Within r2SCAN+U, triclinic MnP2O7 (space group P-1, No. 2) is found to have a density of 3.22 g/cm³ and an energy above competing phases of -22 meV/atom. Within r2SCAN, orthorhombic Yb-Ag-Ga compound YbAgGa2 (space group Pnma, No. 62) is found to have a density of 9.11 g/cm³, an energy above competing phases of -7 meV/atom, a cohesive energy of 3.15 eV/atom and a states at Fermi level of 0.64 per eV per atom. monoclinic sodium nickel cobalt oxide (NaNiCoO4) (space group C2/m, No. 12) was studied in r2SCAN+U+rVV10, where its density equals 4.65 g/cm³ and its energy above competing phases equals 32 meV/atom. Within r2SCAN, tetragonal Ta-W-Pt compound TaW6Pt (space group P4/nmm, No. 129) is found to have a density of 19.07 g/cm³, a cohesive energy of 7.83 eV/atom and a states at Fermi level of 0.42 per eV per atom. hexagonal La2Si3O9 (space group P6_3/m, No. 176) was studied in r2SCAN, where its density equals 4.15 g/cm³, its energy above competing phases equals 43 meV/atom and its cohesive energy equals 6.73 eV/atom. Within r2SCAN+rVV10, rhombohedral SrGeTe2 (space group R-3m, No. 166) is found to have a density of 5.42 g/cm³, an energy above competing phases of 125 meV/atom and a cohesive energy of 3.68 eV/atom. tetragonal V-W-Hg compound VW3Hg (space group P4/nmm, No. 129) was studied in r2SCAN, where its density equals 16.07 g/cm³, its energy above competing phases equals 155 meV/atom, its cohesive energy equals 5.73 eV/atom and its states at Fermi level equals 0.37 per eV per atom. Within r2SCAN, orthorhombic Pt-Ag compound Pt3Ag2 (space group Cmcm, No. 63) is found to have a density of 16.64 g/cm³, an energy above competing phases of 50 meV/atom, a cohesive energy of 4.57 eV/atom and a states at Fermi level of 0.57 per eV per atom. Within r2SCAN+rVV10, triclinic Zn4Cd4SeS7 (space group P1, No. 1) is found to have a density of 4.71 g/cm³, an energy above competing phases of 11 meV/atom and a cohesive energy of 3.12 eV/atom. tetragonal iron gallium silicide (Fe5Ga2Si) (space group I4/mmm, No. 139) was studied in r2SCAN, where its density equals 7.58 g/cm³, its energy above competing phases equals 46 meV/atom, its cohesive energy equals 4.33 eV/atom and its states at Fermi level equals 0.54 per eV per atom. Ge15Si8 (space group Pm-3n) was studied in r2SCAN+rVV10, where its density equals 3.86 g/cm³, its energy above competing phases equals 87 meV/atom and its cohesive energy equals 4.24 eV/atom. SnSiS3 (space group P1) was studied in r2SCAN+rVV10, where its density equals 3.19 g/cm³, its energy above competing phases equals 50 meV/atom and its cohesive energy equals 4.10 eV/atom. Within r2SCAN, rhombohedral Y-Pd compound Y3Pd2 (space group R-3, No. 148) is found to have a density of 6.49 g/cm³, a cohesive energy of 4.84 eV/atom and a states at Fermi level of 1.035 per eV per atom. Within r2SCAN, orthorhombic MgLiB13C (space group Ima2, No. 46) is found to have a density of 2.61 g/cm³ and a cohesive energy of 5.93 eV/atom. KSc11Se16 (space group R-3m) was studied in r2SCAN, where its density equals 4.01 g/cm³, its energy above competing phases equals 30 meV/atom, its cohesive energy equals 4.98 eV/atom and its states at Fermi level equals 0.23 per eV per atom. monoclinic silver nickel oxide (AgNiO2) (space group P2_1/m, No. 11) was studied in r2SCAN, where its density equals 6.98 g/cm³, its energy above competing phases equals 90 meV/atom, its cohesive energy equals 4.02 eV/atom and its states at Fermi level equals 0.07 per eV per atom. Within PBEsol, tetragonal thallium copper indium sulfide (TlCuIn2S4) (space group I-42m, No. 121) is found to have a density of 5.17 g/cm³ and an energy above competing phases of 146 meV/atom. Within r2SCAN, orthorhombic lithium scandium aluminum carbide (Li3ScAl2C3) (space group Imm2, No. 44) is found to have a density of 2.69 g/cm³, an energy above competing phases of 130 meV/atom and a cohesive energy of 4.51 eV/atom. Within r2SCAN, In5Ga3N8 (space group P-4) is found to have a density of 6.70 g/cm³, an energy above competing phases of 39 meV/atom and a cohesive energy of 3.94 eV/atom. Within r2SCAN, orthorhombic Y-Ni-Sn compound Y6Ni2Sn (space group Immm, No. 71) is found to have a density of 5.50 g/cm³, an energy above competing phases of 35 meV/atom, a cohesive energy of 4.55 eV/atom and a states at Fermi level of 0.76 per eV per atom. Within r2SCAN, Lu2Hf3N6 (space group C2/m) is found to have a density of 11.02 g/cm³, an energy above competing phases of 22 meV/atom and a cohesive energy of 7.06 eV/atom. HfAs2 (space group P4/nmm) was studied in r2SCAN, where its density equals 9.66 g/cm³, its energy above competing phases equals 22 meV/atom, its cohesive energy equals 4.88 eV/atom and its states at Fermi level equals 0.34 per eV per atom. Within r2SCAN, Be7C2N2 (space group Fd-3m) is found to have a density of 2.58 g/cm³, an energy above competing phases of 82 meV/atom and a cohesive energy of 5.29 eV/atom. monoclinic lanthanum mercury titanium oxide (La2HgTiO6) (space group P2_1/c, No. 14) was studied in r2SCAN, where its density equals 7.47 g/cm³, its energy above competing phases equals 72 meV/atom and its cohesive energy equals 5.96 eV/atom. hexagonal molybdenum aluminum carbide (Mo2AlC) (space group P-6m2, No. 187) was studied in r2SCAN, where its density equals 7.32 g/cm³, its energy above competing phases equals 156 meV/atom, its cohesive energy equals 5.70 eV/atom and its states at Fermi level equals 0.62 per eV per atom. Within r2SCAN, hexagonal Nb2TaGeC2 (space group P6_3/mmc, No. 194) (spin polarization neglected) is found to have a density of 9.71 g/cm³, a cohesive energy of 7.24 eV/atom and a states at Fermi level of 0.409 per eV per atom. Within r2SCAN, Nb2C (space group P-3m1) is found to have a density of 7.75 g/cm³, an energy above competing phases of 11 meV/atom, a cohesive energy of 7.41 eV/atom and a states at Fermi level of 0.27 per eV per atom. In experiments on it, the density is 7.85 g/cm³ (Mo2C type, x-ray). In experiments on Nb2C (hexagonal, P63/mmc), the cohesive energy is 8.1 eV per atom (atomization energy from thermochemical data at 298 K). Within r2SCAN, orthorhombic Ta-Ir-Al compound TaIr3Al2 (space group Pmma, No. 51) is found to have a density of 15.38 g/cm³, an energy above competing phases of 173 meV/atom, a cohesive energy of 6.87 eV/atom and a states at Fermi level of 0.48 per eV per atom. Within r2SCAN, rhombohedral Sr7O17As4 (space group R-3m, No. 166) is found to have a density of 4.44 g/cm³, an energy above competing phases of 76 meV/atom and a cohesive energy of 5.06 eV/atom. trigonal magnesium nickel germanide (MgNi2Ge2) (space group P-3m1, No. 164) was studied in HSE06, where its density equals 6.58 g/cm³ and its energy above competing phases equals 36 meV/atom. Within r2SCAN, trigonal Mn-Ru-Ga compound MnRu2Ga3 (space group P-3m1, No. 164) is found to have a density of 9.46 g/cm³, an energy above competing phases of 40 meV/atom, a cohesive energy of 4.40 eV/atom and a states at Fermi level of 0.28 per eV per atom. cubic palladium selenide (Pd16Se7) (space group I-43m, No. 217) was studied in HSE06, where its density equals 9.53 g/cm³ and its energy above competing phases equals 26 meV/atom.